Calculated properties

r2SCAN with spin–orbit coupling gives PtS4F (space group #2) a valence-band spin splitting of 0.00 meV, a linear-in-k valence-band spin-splitting parameter of 0.00 eV Å, a conduction band spin-splitting energy of 0.00 meV and a conduction-band spin-splitting coefficient α of 0.00 eV Å.

DFT (r2SCAN) predicts that La2ZnGe6 (space group Cmce) has an absolute value of the nuclear quadrupole coupling constant of zinc of 8.40 MHz and a highest Zn NQR frequency of 2.29 MHz.

DFT (r2SCAN) predicts that the Ca-Ti-Ir-Al compound CaTiIr2Al (space group #119) has an electronic density of states at the Fermi level N(EF) of 0.53 per eV per atom.

DFT (r2SCAN) predicts that the La-Au-Ga compound LaAuGa3 (space group #107) has a La-5d N(EF) per eV per La atom of 0.40, a La-4f N(EF) per eV per La atom of 0.077, an Au-5d N(EF) per eV per Au atom of 0.056, a Ga-4s N(EF) per eV per Ga atom of 0.041 and a Ga-4p N(EF) per eV per Ga atom of 0.19.